{"formula": "monoclinic Ge2PtSe5S", "sg": "Cm", "xc": "r2SCAN-L", "remark": "doubtful: it includes the strain energy of another functional's geometry", "energy of mixing ΔE_mix (reference states: Ge2PtS6 and Ge2PtSe6, both in space group C2/m) [meV per atom]": 9.161}